DFT results

Within TASK on r²SCAN geometries, InGaZnO4 (space group R3m) with 6.25% W substitution on the Ga sublattice (7.7×10²⁰ cm⁻³) (crystal with Ga and Zn in separate layers, periodic array of neutral dopants, at the undoped r2SCAN lattice, site symmetry 3m, no spin-orbit coupling) (remark: not checked against measurements; another form is close in energy, and other methods may prefer it) is found to have an rms electron–impurity matrix element times supercell volume at momentum transfer 0.60 Å⁻¹, 1.09 eV from the band edge of 45 eV Å³.
Within TASK on r²SCAN geometries, heavily doped ZnSe (F-43m) with 1.56% substitution of Se by I ([I] = 3.4×10²⁰ cm⁻³) (periodic array of neutral dopants, at the undoped r2SCAN lattice, no spin-orbit coupling) (remark: not checked against measurements) is found to have an rms electron–impurity matrix element times supercell volume at momentum transfer 0.48 Å⁻¹, 0.94 eV from the band edge of 40 eV Å³.